DFT results

When the Si knock-on in Si (silicon) (#227) (4-fold coordinated by Si, 144 atoms in the cell, 0 K, knock-on direction ≈3° from [221] and 19° from an outward bond vector, Si atom 2.2 Å ahead and 0.8 Å off that line) is calculated with r2SCAN molecular dynamics, the maximum excursion d_max of the primary knock-on atom (PKA) following a recoil of 17.2 eV is 2.50 Å.